Relaxed structures from a DFT study of interstitial Cu near the interface of SiO2 on Si(001) (model 2)

They can include metastable forms and reference structures, such as a clean host or a free molecule. Learned potentials proposed many of the starting structures, and made any amorphous part.

A periodic cell (CuH6O84Si167, net moment 1 μB), relaxed in r2SCAN:
258
Lattice="12.1738 0 0 0 12.1738 0 0.0833 -0.0539 29.9199" pbc="T T T"
H 12.132 8.185 0.057
Si 9.078 6.953 0.208
Si 7.033 10.749 0.539
Si 4.115 5.248 0.669
O 7.86 7.936 0.661
Si 0.943 0.409 0.815
O 8.614 5.578 0.926
H 3.534 1.232 1.118
Si 10.07 3.01 1.088
O 3.867 6.799 1.057
Si 11.173 7.757 1.092
O 2.053 11.422 1.141
Si 4.919 1.761 1.22
Si 0.034 4.097 1.219
Si 10.918 11.643 1.254
Si 7.324 8.843 1.939
O 2.993 9.1 1.884
Si 6.154 0.054 2.212
Si 8.743 4.591 2.229
Si 1.142 2.334 2.297
Si 4.744 3.759 2.371
Si 3.547 7.65 2.414
Si 9.93 1.15 2.478
Si 12.063 6.068 2.463
Si 11.002 9.656 2.464
Si 2.521 10.564 2.453
Si 6.748 4.273 3.532
Si 5.596 8 3.503
Si 7.939 0.661 3.632
Si 9.04 9.188 3.618
Si 4.361 11.496 3.614
Si 2.964 3.004 3.68
Si 1.803 6.674 3.704
Si 10.281 5.458 3.82
Si 0.644 10.222 3.827
Si 11.655 1.811 3.874
Si 6.139 6.126 4.894
Si 3.687 1.163 4.975
Si 7.32 2.477 4.986
Si 9.646 7.349 5.043
Si 4.947 9.713 5.014
Si 8.5 10.993 5.015
Si 2.399 4.837 5.052
Si 0.056 12.105 5.129
Si 10.98 3.654 5.157
Si 1.229 8.428 5.167
Si 5.501 1.827 6.346
Si 4.301 5.477 6.306
Si 1.903 0.563 6.416
Si 9.12 3.033 6.426
Si 7.864 6.702 6.404
Si 11.507 7.886 6.432
Si 3.111 9.091 6.401
Si 6.714 10.359 6.403
Si 10.342 11.537 6.403
Si 0.624 4.269 6.487
Si 6.108 0.011 7.738
Si 4.898 3.657 7.71
Si 3.689 7.268 7.744
Si 9.747 1.191 7.763
Si 1.258 2.396 7.771
Si 8.509 4.872 7.766
Si 12.148 6.088 7.818
Si 7.287 8.53 7.768
Si 10.942 9.725 7.781
Si 2.492 10.918 7.769
Si 7.931 0.583 9.116
Si 11.592 1.776 9.12
Si 3.085 3.033 9.102
Si 6.699 4.249 9.129
Si 1.841 6.713 9.118
Si 5.474 7.913 9.132
Si 9.114 9.117 9.13
Si 0.628 10.334 9.108
Si 4.303 11.565 9.114
Si 10.325 5.461 9.16
Si 2.462 4.867 10.441
Si 3.679 1.196 10.481
Si 7.302 2.391 10.47
Si 10.95 3.597 10.465
Si 6.113 6.097 10.483
Si 9.729 7.314 10.5
Si 1.232 8.539 10.499
Si 4.878 9.752 10.489
Si 8.533 10.945 10.496
Si 12.201 12.13 10.512
Si 9.124 2.973 11.827
Si 0.628 4.229 11.766
Si 4.28 5.487 11.815
Si 11.553 7.95 11.848
Si 6.702 10.36 11.844
Si 1.874 0.56 11.867
Si 5.495 1.774 11.857
Si 7.911 6.743 11.873
Si 3.047 9.19 11.86
Si 10.37 11.501 11.876
Si 1.272 2.433 13.128
Si 4.893 3.64 13.149
Si 8.517 4.837 13.11
Si 12.178 6.068 13.079
Si 3.691 7.342 13.136
Si 9.719 1.141 13.213
Si 7.354 8.608 13.242
Si 10.979 9.717 13.333
Si 2.437 10.945 13.346
Si 6.033 12.114 13.261
Si 11.626 1.773 14.437
Si 1.812 6.747 14.378
Si 3.086 3.044 14.506
Si 6.67 4.309 14.547
Si 10.339 5.532 14.458
Si 5.502 7.975 14.511
Si 7.877 0.489 14.587
Si 9.149 9.142 14.726
Si 0.607 10.339 14.762
Si 4.267 11.503 14.757
Cu 8.807 4.177 15.591
Si 2.541 4.989 15.692
Si 11.059 3.574 15.784
Si 6.297 6.24 15.843
Si 7.346 2.374 15.861
Si 9.389 7.106 15.924
Si 12.164 0.132 16.013
Si 3.66 1.285 15.966
Si 1.16 8.352 15.975
Si 4.856 9.579 16.123
Si 8.487 10.968 16.153
O 7.803 6.729 16.462
Si 0.629 4.518 16.983
Si 4.193 6.046 17.047
Si 11.48 7.298 17.113
Si 10.108 0.247 17.233
Si 5.527 1.994 17.236
Si 9.371 2.565 17.234
Si 3.202 8.241 17.297
Si 1.79 0.919 17.351
Si 6.746 9.963 17.547
O 12.128 5.876 17.628
O 5.297 3.356 18.087
H 2.167 11.969 18.246
O 5.99 0.871 18.302
Si 1.448 3.004 18.529
O 11.335 8.124 18.502
O 9.159 3.299 18.705
Si 4.246 4.417 18.72
O 2.996 8.552 18.904
Si 6.022 11.606 19.03
O 2.877 3.604 19.067
O 9.892 10.18 19.197
Si 7.281 8.393 19.348
O 8.836 7.851 19.415
Si 10.491 11.667 19.412
O 6.256 7.12 19.494
Si 10.243 8.652 19.543
O 4.536 11.343 19.633
O 0.44 2.908 19.798
O 12.063 11.692 19.861
O 4.868 4.943 20.116
Si 8.904 3.192 20.306
O 7.074 11.694 20.266
Si 2.937 8.338 20.511
O 7.877 1.982 20.593
H 7.062 9.198 20.572
O 9.654 0.1 20.66
Si 5.383 6.375 20.658
O 2.335 0.032 20.806
O 1.442 7.905 20.946
O 10.309 2.893 21.041
O 8.241 4.508 20.986
O 4.076 7.281 20.997
O 10.974 8.65 20.975
Si 3.658 11.27 20.983
Si 8.119 0.454 21.058
Si 11.9 2.743 21.231
O 3.232 9.741 21.242
Si 0.759 12.098 21.182
Si 12.195 7.897 21.723
O 0.176 1.298 21.797
O 11.721 6.357 21.802
O 6.318 6.018 21.942
O 4.565 11.733 22.229
O 0.172 3.845 22.306
Si 7.342 4.808 22.318
O 0.661 10.954 22.291
H 7.945 0.281 22.502
O 6.58 3.442 22.768
Si 12.031 5.28 22.953
O 0.11 8.614 23.185
O 8.261 5.241 23.587
Si 12.227 10.192 23.562
O 1.167 5.8 23.722
Si 4.603 0.018 23.773
O 4.967 1.585 23.759
O 10.719 10.746 23.786
O 10.833 5.288 24.02
Si 6.117 2.65 24.105
O 3.145 11.917 24.42
Si 9.437 4.791 24.614
O 5.716 11.405 24.626
O 9.55 3.176 24.723
O 7.337 1.848 24.826
O 8.213 10.643 24.766
O 0.972 10.481 24.871
O 3.252 5.223 25.018
O 5.627 6.351 24.965
O 6.328 8.883 24.95
Si 9.734 11.096 25.022
O 5.5 3.741 25.113
O 9.674 0.539 25.228
Si 1.667 5.408 25.192
Si 6.734 10.396 25.346
Si 8.84 1.915 25.438
Si 4.756 5.101 25.513
Si 2.393 10.974 25.489
O 0.991 3.978 25.603
Si 6.061 7.606 25.885
O 3.324 9.708 25.877
O 9.216 5.46 26.075
O 1.293 6.621 26.203
O 10.314 10.178 26.22
O 2.926 2.455 26.563
O 7.397 7.257 26.726
O 0.462 1.559 26.814
Si 1.39 2.913 26.766
O 4.869 7.913 26.934
O 2.154 11.75 26.883
O 8.776 2.233 27.02
O 6.682 10.542 26.977
O 4.737 5.171 27.13
H 3.636 2.657 27.183
Si 8.291 6.03 27.275
Si 3.741 9.003 27.284
O 12.028 8.506 27.495
Si 1.103 7.435 27.592
Si 11.134 9.875 27.568
Si 0.909 0.233 27.669
O 7.316 4.821 27.762
O 12.007 11.215 27.848
O 2.436 8.304 27.931
O 5.443 2.924 28.082
O 1.147 3.7 28.141
Si 5.782 4.516 28.159
O 5.517 0.3 28.262
O 4.425 10.064 28.314
Si 5.843 10.873 28.354
O 9.288 0.152 28.492
Si 8.884 1.722 28.533
O 9.168 6.594 28.52
O 0.933 6.284 28.738
O 10.009 9.786 28.757
Si 5.874 1.679 29.043
O 1.281 0.744 29.165
O 7.468 1.826 29.3
Si 1.322 4.79 29.299
O 9.89 2.647 29.396
O 5.506 5.128 29.62
Si 9.399 11.094 29.581
O 2.894 4.717 29.748

A periodic cell (CuH6O84Si167, net moment 1 μB), relaxed in r2SCAN:
258
Lattice="12.1738 0 0 0 12.1738 0 0.0833 -0.0539 29.9199" pbc="T T T"
H 12.121 8.172 0.05
Si 9.068 6.949 0.212
Si 7.027 10.746 0.538
Si 4.105 5.247 0.667
O 7.851 7.933 0.662
Si 0.937 0.405 0.815
O 8.602 5.574 0.93
H 3.53 1.231 1.115
Si 10.061 3.006 1.089
O 3.865 6.799 1.056
Si 11.166 7.752 1.091
O 2.047 11.42 1.141
Si 4.915 1.76 1.219
Si 0.024 4.095 1.216
Si 10.911 11.641 1.255
Si 7.316 8.842 1.941
O 2.987 9.098 1.884
Si 6.148 0.052 2.212
Si 8.735 4.588 2.232
Si 1.135 2.333 2.294
Si 4.738 3.758 2.369
Si 3.542 7.648 2.415
Si 9.923 1.147 2.479
Si 12.056 6.064 2.462
Si 10.996 9.653 2.463
Si 2.514 10.562 2.454
Si 6.74 4.271 3.535
Si 5.589 7.998 3.506
Si 7.932 0.658 3.634
Si 9.034 9.186 3.619
Si 4.354 11.495 3.615
Si 2.959 3.002 3.679
Si 1.798 6.672 3.704
Si 10.275 5.454 3.821
Si 0.638 10.22 3.827
Si 11.65 1.809 3.873
Si 6.132 6.124 4.897
Si 3.68 1.161 4.976
Si 7.312 2.474 4.99
Si 9.64 7.346 5.043
Si 4.941 9.712 5.016
Si 8.494 10.991 5.016
Si 2.393 4.835 5.052
Si 0.052 12.103 5.129
Si 10.975 3.651 5.158
Si 1.223 8.426 5.168
Si 4.294 5.476 6.309
Si 1.898 0.559 6.419
Si 5.492 1.825 6.351
Si 9.115 3.029 6.427
Si 7.859 6.701 6.405
Si 11.502 7.883 6.432
Si 3.105 9.089 6.403
Si 6.708 10.357 6.405
Si 10.337 11.537 6.404
Si 0.619 4.265 6.488
Si 6.101 0.008 7.742
Si 4.889 3.656 7.716
Si 3.683 7.268 7.748
Si 9.742 1.188 7.766
Si 1.252 2.393 7.774
Si 8.505 4.87 7.765
Si 12.144 6.086 7.818
Si 7.282 8.529 7.77
Si 10.938 9.724 7.78
Si 2.487 10.915 7.774
Si 7.926 0.579 9.119
Si 11.586 1.772 9.125
Si 3.074 3.033 9.111
Si 6.694 4.246 9.127
Si 1.835 6.712 9.123
Si 5.469 7.913 9.134
Si 9.111 9.117 9.128
Si 0.623 10.329 9.112
Si 4.298 11.563 9.122
Si 10.322 5.458 9.157
Si 3.672 1.197 10.487
Si 7.297 2.388 10.471
Si 10.948 3.597 10.468
Si 2.449 4.868 10.452
Si 6.109 6.096 10.478
Si 9.729 7.315 10.494
Si 1.225 8.536 10.507
Si 4.877 9.751 10.498
Si 8.532 10.94 10.5
Si 12.195 12.123 10.517
Si 9.122 2.965 11.824
Si 0.61 4.249 11.785
Si 4.279 5.481 11.81
Si 1.865 0.56 11.871
Si 5.488 1.78 11.862
Si 7.918 6.726 11.861
Si 11.545 7.941 11.857
Si 3.043 9.187 11.865
Si 6.707 10.35 11.856
Si 10.368 11.489 11.886
Si 1.255 2.436 13.13
Si 8.511 4.828 13.111
Si 12.122 6.068 13.12
Si 3.69 7.333 13.133
Si 9.724 1.135 13.21
Si 4.902 3.649 13.16
Si 7.367 8.587 13.245
Si 6.039 12.117 13.262
Si 10.968 9.701 13.351
Si 2.434 10.946 13.351
Si 1.803 6.743 14.367
Si 11.61 1.798 14.453
Si 3.082 3.035 14.49
Si 6.724 4.269 14.515
Si 10.282 5.455 14.479
Si 5.514 7.952 14.508
Si 7.884 0.5 14.588
Si 9.146 9.11 14.765
Si 0.603 10.344 14.769
Si 4.276 11.497 14.755
Si 2.509 4.969 15.674
Si 7.384 2.431 15.822
Si 10.977 3.618 15.769
Si 6.245 6.169 15.814
Si 12.151 0.146 16.022
Si 3.666 1.286 15.955
Si 9.467 7.066 15.965
Si 1.218 8.365 15.969
Si 4.888 9.567 16.121
Si 8.498 10.979 16.165
O 7.763 6.597 16.553
Si 0.606 4.493 16.965
Si 4.165 6.024 17.012
Si 9.343 2.603 17.118
Si 11.557 7.31 17.087
Si 5.564 1.991 17.189
Si 10.101 0.277 17.267
Si 1.798 0.907 17.34
Si 3.238 8.237 17.279
Cu 8.66 5.228 17.601
O 12.172 5.88 17.63
Si 6.765 9.964 17.553
O 5.367 3.358 18.059
H 2.166 11.954 18.235
O 5.994 0.852 18.256
Si 1.486 2.996 18.5
O 11.365 8.157 18.466
O 9.072 3.561 18.572
Si 4.289 4.403 18.675
O 3.012 8.536 18.889
O 2.934 3.571 19.008
Si 6.006 11.608 19.019
O 9.859 10.165 19.207
Si 7.316 8.394 19.343
O 8.866 7.81 19.384
Si 10.464 11.651 19.424
O 6.293 7.12 19.505
Si 10.264 8.642 19.515
O 4.515 11.358 19.617
O 0.548 2.938 19.823
O 12.037 11.653 19.869
O 4.896 4.941 20.078
Si 8.897 3.261 20.201
O 7.034 11.728 20.277
O 7.907 2.008 20.354
Si 2.945 8.328 20.492
Si 5.392 6.368 20.645
H 7.14 9.198 20.575
O 9.625 0.083 20.678
O 2.311 0.03 20.797
O 10.329 2.892 20.82
O 1.454 7.881 20.935
O 10.991 8.637 20.948
Si 8.097 0.525 20.993
O 8.255 4.525 20.979
O 4.089 7.276 20.984
Si 3.638 11.271 20.968
Si 11.897 2.743 21.181
O 3.224 9.737 21.219
Si 0.737 12.089 21.176
Si 12.206 7.886 21.707
O 0.125 1.292 21.761
O 11.716 6.349 21.792
O 6.307 5.993 21.941
O 4.541 11.73 22.218
O 12.228 3.82 22.317
Si 7.34 4.794 22.316
O 0.658 10.965 22.306
H 7.895 0.519 22.443
O 6.612 3.399 22.734
Si 11.997 5.276 22.953
O 0.118 8.607 23.167
O 8.248 5.227 23.587
Si 12.224 10.181 23.562
O 4.97 1.575 23.747
O 1.157 5.759 23.702
Si 4.592 0.01 23.762
O 10.712 10.723 23.786
O 10.811 5.323 24.032
Si 6.125 2.635 24.086
O 3.136 11.915 24.417
Si 9.426 4.791 24.621
O 5.705 11.393 24.61
O 9.553 3.175 24.713
O 7.339 1.845 24.826
O 8.202 10.649 24.759
O 6.327 8.877 24.95
O 0.967 10.466 24.874
O 3.243 5.21 25.003
O 5.612 6.354 24.952
Si 9.727 11.09 25.017
O 5.506 3.749 25.066
O 9.678 0.535 25.213
Si 1.658 5.392 25.18
Si 6.725 10.393 25.341
Si 8.847 1.911 25.432
Si 4.749 5.095 25.492
Si 2.388 10.968 25.486
O 0.979 3.968 25.603
Si 6.051 7.601 25.882
O 3.324 9.705 25.871
O 9.199 5.448 26.083
O 1.283 6.616 26.179
O 10.297 10.175 26.221
O 2.923 2.455 26.543
O 7.382 7.244 26.726
O 0.458 1.548 26.811
Si 1.386 2.902 26.762
O 4.858 7.904 26.93
O 2.15 11.743 26.882
O 8.787 2.228 27.013
O 6.668 10.543 26.971
O 4.732 5.154 27.108
H 3.629 2.628 27.176
Si 8.275 6.02 27.283
Si 3.732 8.995 27.279
O 12.014 8.495 27.481
Si 1.091 7.425 27.573
Si 11.124 9.867 27.565
Si 0.903 0.222 27.668
O 7.303 4.807 27.764
O 12.003 11.203 27.843
O 2.422 8.295 27.915
O 5.426 2.913 28.076
O 1.152 3.683 28.142
Si 5.767 4.505 28.151
O 5.5 0.292 28.262
O 4.416 10.052 28.312
Si 5.832 10.866 28.353
O 9.284 0.147 28.488
Si 8.881 1.716 28.528
O 9.153 6.587 28.524
O 0.92 6.271 28.716
O 10.003 9.78 28.757
Si 5.863 1.672 29.039
O 1.274 0.735 29.162
O 7.458 1.819 29.282
Si 1.311 4.783 29.293
O 9.88 2.643 29.397
O 5.487 5.125 29.607
Si 9.393 11.089 29.58
O 2.881 4.722 29.75

A periodic cell (CuH6O84Si167, charge -1), relaxed in r2SCAN:
258
Lattice="12.1738 0 0 0 12.1738 0 0.0833 -0.0539 29.9199" pbc="T T T"
H 12.123 8.177 0.049
Si 9.073 6.947 0.203
Si 7.031 10.747 0.537
Si 4.116 5.249 0.668
O 7.855 7.93 0.655
Si 0.942 0.406 0.811
O 8.61 5.57 0.917
H 3.532 1.234 1.107
Si 10.066 3.007 1.084
O 3.874 6.801 1.054
Si 11.169 7.753 1.089
O 2.051 11.419 1.136
Si 4.917 1.761 1.216
Si 0.029 4.095 1.216
Si 10.915 11.64 1.251
Si 7.321 8.84 1.936
O 2.991 9.099 1.879
Si 6.149 0.053 2.209
Si 8.74 4.589 2.227
Si 1.14 2.332 2.292
Si 4.744 3.759 2.369
Si 3.547 7.65 2.414
Si 9.926 1.147 2.473
Si 12.061 6.066 2.461
Si 10.998 9.654 2.461
Si 2.517 10.563 2.452
Si 6.746 4.274 3.533
Si 5.593 8.002 3.505
Si 7.935 0.661 3.629
Si 9.036 9.187 3.616
Si 4.356 11.496 3.613
Si 2.963 3.005 3.678
Si 1.802 6.675 3.704
Si 10.278 5.457 3.817
Si 0.641 10.221 3.825
Si 11.652 1.81 3.869
Si 6.136 6.128 4.896
Si 3.684 1.165 4.974
Si 7.317 2.477 4.986
Si 9.643 7.348 5.042
Si 4.943 9.716 5.017
Si 8.494 10.994 5.012
Si 2.396 4.836 5.053
Si 0.053 12.105 5.127
Si 10.976 3.652 5.155
Si 1.226 8.429 5.168
Si 5.497 1.829 6.347
Si 4.298 5.479 6.308
Si 1.9 0.564 6.415
Si 9.118 3.032 6.427
Si 7.862 6.704 6.406
Si 11.504 7.886 6.433
Si 3.107 9.094 6.405
Si 6.71 10.362 6.405
Si 10.336 11.54 6.4
Si 0.62 4.266 6.487
Si 6.105 0.014 7.743
Si 4.895 3.658 7.712
Si 3.685 7.271 7.747
Si 9.742 1.191 7.766
Si 1.252 2.393 7.774
Si 8.508 4.873 7.767
Si 12.145 6.086 7.818
Si 7.285 8.534 7.771
Si 10.934 9.729 7.777
Si 2.489 10.924 7.774
Si 7.928 0.583 9.124
Si 11.584 1.774 9.129
Si 3.08 3.036 9.102
Si 6.697 4.249 9.129
Si 1.837 6.715 9.12
Si 5.471 7.915 9.135
Si 9.111 9.122 9.133
Si 0.617 10.342 9.102
Si 4.301 11.572 9.124
Si 10.323 5.462 9.162
Si 2.455 4.865 10.444
Si 3.677 1.209 10.49
Si 7.303 2.394 10.477
Si 10.949 3.6 10.473
Si 6.114 6.1 10.481
Si 9.726 7.318 10.499
Si 1.213 8.548 10.487
Si 4.88 9.756 10.494
Si 8.533 10.945 10.509
Si 12.188 12.125 10.525
Si 9.125 2.974 11.836
Si 0.617 4.255 11.778
Si 4.28 5.482 11.807
Si 3.026 9.202 11.837
Si 1.862 0.577 11.868
Si 5.494 1.794 11.87
Si 7.917 6.725 11.872
Si 11.548 7.952 11.851
Si 6.709 10.344 11.863
Si 10.364 11.489 11.91
Si 1.253 2.449 13.134
Si 8.534 4.837 13.133
Si 12.111 6.071 13.1
Si 3.65 7.345 13.095
Si 9.729 1.147 13.229
Si 4.929 3.668 13.179
Si 7.367 8.583 13.261
Si 2.428 10.955 13.333
Si 6.042 12.119 13.261
Si 10.949 9.687 13.369
Si 1.786 6.752 14.353
Si 11.608 1.839 14.477
Si 3.092 3.045 14.481
Si 10.293 5.495 14.502
Si 5.458 7.962 14.454
Si 7.88 0.501 14.6
Si 6.748 4.3 14.553
Si 4.266 11.498 14.743
Si 9.151 9.037 14.808
Si 0.605 10.348 14.75
Si 2.508 4.976 15.659
Si 7.378 2.431 15.837
Si 10.924 3.658 15.817
Si 6.226 6.239 15.803
Si 3.658 1.285 15.945
Si 12.152 0.147 16
Si 1.206 8.378 15.959
Si 9.349 6.945 16.078
Si 4.87 9.563 16.098
Si 8.499 10.949 16.14
O 7.611 6.902 16.448
Si 0.602 4.519 16.953
Si 4.15 6.031 17.013
Si 11.524 7.304 17.039
Si 9.325 2.536 17.149
Si 10.102 0.237 17.241
Si 5.547 1.987 17.187
Si 1.786 0.919 17.329
Si 3.22 8.243 17.262
Cu 9.429 5.095 17.445
Si 6.755 9.955 17.52
O 0.089 5.936 17.633
O 5.294 3.342 18.056
H 2.165 11.975 18.232
O 5.997 0.865 18.27
O 11.338 8.164 18.425
Si 1.448 3.01 18.49
O 9.132 3.359 18.658
Si 4.244 4.405 18.681
O 3.008 8.554 18.877
O 2.878 3.596 19.047
Si 6.023 11.601 18.992
O 9.858 10.166 19.221
Si 7.291 8.382 19.308
O 8.844 7.825 19.39
Si 10.483 11.645 19.403
O 6.272 7.103 19.474
Si 10.251 8.634 19.49
O 4.537 11.351 19.614
O 0.456 2.916 19.781
O 12.056 11.652 19.863
O 4.875 4.929 20.082
O 7.067 11.691 20.242
Si 8.899 3.196 20.273
O 7.88 1.979 20.526
Si 2.949 8.33 20.476
H 7.077 9.18 20.541
Si 5.386 6.36 20.622
O 9.655 0.096 20.658
O 2.332 0.021 20.797
O 1.459 7.886 20.928
O 10.989 8.615 20.924
Si 8.114 0.454 21.02
O 10.311 2.888 20.985
O 8.244 4.502 20.977
O 4.085 7.271 20.971
Si 3.659 11.261 20.958
Si 11.901 2.734 21.197
O 3.237 9.731 21.219
Si 0.756 12.085 21.166
Si 12.205 7.879 21.684
O 0.167 1.289 21.768
O 11.731 6.337 21.781
O 6.304 5.998 21.924
O 4.559 11.721 22.216
O 0.145 3.822 22.303
Si 7.333 4.797 22.301
O 0.667 10.96 22.299
H 7.924 0.321 22.468
O 6.585 3.42 22.751
Si 12.022 5.265 22.936
O 0.106 8.6 23.15
Si 12.225 10.172 23.545
O 8.245 5.229 23.578
O 1.157 5.777 23.714
Si 4.595 0.005 23.756
O 4.961 1.573 23.753
O 10.716 10.723 23.781
O 10.819 5.287 24.002
Si 6.113 2.637 24.09
O 3.138 11.903 24.409
Si 9.427 4.785 24.599
O 5.707 11.395 24.617
O 9.544 3.17 24.711
O 7.33 1.841 24.824
O 8.206 10.636 24.759
O 6.322 8.876 24.947
O 0.967 10.45 24.863
O 3.242 5.213 25.015
O 5.614 6.348 24.956
Si 9.729 11.085 25.01
O 5.493 3.736 25.09
O 9.671 0.53 25.212
Si 1.657 5.399 25.185
Si 6.726 10.39 25.338
Si 8.838 1.907 25.427
Si 4.749 5.093 25.5
Si 2.385 10.958 25.475
O 0.98 3.973 25.609
Si 6.053 7.598 25.879
O 3.323 9.698 25.87
O 9.209 5.452 26.064
O 1.285 6.62 26.189
O 10.303 10.174 26.216
O 2.922 2.444 26.549
O 7.389 7.245 26.718
O 0.459 1.551 26.812
Si 1.389 2.904 26.765
O 4.863 7.904 26.931
O 2.145 11.738 26.868
O 8.782 2.224 27.009
O 6.674 10.538 26.97
O 4.734 5.159 27.117
H 3.636 2.645 27.164
Si 8.286 6.02 27.267
Si 3.736 8.996 27.279
O 12.02 8.499 27.487
Si 1.095 7.429 27.582
Si 11.126 9.87 27.562
Si 0.906 0.222 27.662
O 7.31 4.81 27.752
O 12.002 11.207 27.841
O 2.428 8.298 27.922
O 5.435 2.916 28.074
O 1.162 3.685 28.145
Si 5.777 4.508 28.151
O 5.51 0.294 28.257
O 4.42 10.057 28.308
Si 5.839 10.867 28.351
O 9.287 0.148 28.487
Si 8.884 1.717 28.525
O 9.16 6.587 28.513
O 0.925 6.274 28.723
O 10.003 9.781 28.752
Si 5.868 1.673 29.039
O 1.282 0.732 29.156
O 7.463 1.822 29.283
Si 1.319 4.785 29.298
O 9.885 2.646 29.389
O 5.5 5.126 29.608
Si 9.395 11.09 29.579
O 2.891 4.726 29.748
